Within PET-MAD (a learned potential), boron diffusing along the Si²⁺–O–Si⁴⁺ bridge (across site 21, ∠Si–O–Si = 150°) in Si(001)/SiO2 interface model B with net charge +1 is found to have a hopping barrier of 1.10 eV. the Si⁰–Si²⁺–O diffusion pathway for oxygen at the interface between (001) silicon and SiO2 (charge state +1, model B, entry 32: Si–Si = 2.38 Å, Si–O–Si = 143°) was studied in HSE06, where its hopping barrier equals 5.56 eV. the Sb hop across Si-O-Si unit no. 1 (119°), along Si(IV)-O-Si(IV), in SiO2 glass (model A) was studied in PET-MAD (a learned potential), where its hopping barrier equals 0.25 eV. F migration along O-Si⁴⁺-O in a-SiO2 (charge state -1, model E, site 33, Si-O-Si angles 121° and 164°) was studied in HSE06 (CP2K, on relaxed structures, mesh: 1), where its hopping barrier equals 2.34 eV. the S migration step via Si(+1)–O–Si(+4) at crossing 10 (135° Si–O–Si angle) of the model C Si(110)–SiO2 boundary was studied in r2SCAN (CP2K, relaxed), where its hopping barrier equals 0.83 eV. the Li jump via O-Si⁴⁺-O (Si(001)/SiO2 interface, model B, around site 30, ∠Si-O-Si 153°/157°, ε = +1.0%, q = +1) was studied in HSE06 (CP2K, on a learned potential's structure), where its hopping barrier equals 0.3 eV. Within HSE06 (VASP, on a learned potential's structure, spin orbit: False), As hopping along Si¹⁺-Si²⁺-O at a thick rough Si(001)/SiO2 interface, model A (entry 16: Si-Si 2.37 Å, Si-O-Si 136°) is found to have a hopping barrier of 1.58 eV. Within r2SCAN (VASP, on a learned potential's structure, mesh: 2), Si hopping along Si¹⁺-O-Si³⁺ at a Si(110)/SiO2 interface, model G (across 28: Si-O-Si 150°) at -3.0% strain is found to have a hopping barrier of 2.25 eV. Within HSE06, Si(110)/SiO2 interfacial Ge hop (path Si⁰-Si³⁺-O, model B, entry #20, r(Si-Si) = 2.37 Å, θ(Si-O-Si) = 132°, strain +4.0%) is found to have a hopping barrier of 1.61 eV. Within HSE06 (VASP, on relaxed structures, force limit: 0.02), Si hopping along NH(for O)-Si⁴⁺-O at a Si(001)/SiO2 interface, model A (around 28: Si-O-Si 148° and 148°) is found to have a hopping barrier of 0.77 eV. Within HSE06, S migrating via a Si⁴⁺-N-Si⁴⁺ linkage, with N on the O site, in model B of amorphous SiO2 strained by -2.1% (across linkage 1, Si-O-Si 114°) is found to have a hopping barrier of 0.65 eV. Within HSE06 (CP2K, on a learned potential's structure, auxiliary basis: admm-tz2p, mesh: 2, mesh basis: TZV2P), the C jump along Si(0)-Si(2+)-O in model B of the SiO2/Si(001) interface (entry 38, with Si-Si distance 2.33 Å and Si-O-Si angle 147°) is found to have a hopping barrier of 2.80 eV. Within HSE06 (CP2K, on a learned potential's structure), hydrogen moving along the Si(0)–Si(II)–O route at the model A (001) Si–SiO2 interface (entry 20, 2.36 Å Si–Si bond, 139° Si–O–Si angle, total charge +1) is found to have a hopping barrier of 0.95 eV.